Calculated properties

HSE06+D3 gives a freestanding sheet of AlCl3 in #148 (2 layers) a calculated smallest direct gap of 7.093 eV.
r2SCAN+rVV10 gives Ba3Ti2O6 in I4/mmm a density of states within about 0.4 eV of the Fermi level of 0.379 states/eV per atom.